## AlHf2 (Cmcm)
r2SCAN meta-GGA results
density of states within about 0.4 eV of the Fermi level: 0.736 states/eV per atom

## Co2Ir4MoTa (Pm), (1,1) superlattice
r2SCAN meta-GGA results
density: 17.54 g/cm³
mean distance to the nearest neighbour: 2.613 Å
lattice constant a: 5.396 Å
lattice constant b: 4.335 Å
lattice constant c: 5.424 Å
β of the conventional cell: 119.8 °